First-principles data

r2SCAN gives TaCu5 (P-62m) (remark: doubtful: two programs disagree under PBEsol) an optical constant n at 193 nm of 1.026.

LDA gives TiAu4Zn3 (Cmmm, #65) a theoretical E_g of 0.00 eV.

PBEsol+DMFT gives VFeCoGa (F-43m) (-1.6% uniaxial strain along [001]) a maximum PM-phase persistent d-shell moment of 0.546 Bohr magnetons, a max. instantaneous d moment of 1.778 Bohr magnetons and an effective mass enhancement of 1.766.

r2SCAN predicts that TaNi6Si (P4/mmm, #123) has an average DOS within approximately ±0.2 eV of the Fermi level of 0.485 states/eV per atom.